Calculated properties

Calculations on the Cl adatom on the (111) surface of Ag [Fm-3m] (unreconstructed, with the B step (close-packed, with a triangular microfacet), on the vicinal (332) surface with terraces 13.2 Å wide, one Cl per 8.6 Å of step, with Cl at the step, bonded to 1 Ag of the step's edge and 1 Ag of the terrace) with GGA-PBEsol yield a vertical distance above the unrelaxed step edge of 0.14 angstrom, an in-plane offset Δx from the unrelaxed step edge in the step-down direction of 2.40 angstrom and a d_min(Cl-Ag) of 2.49 angstrom.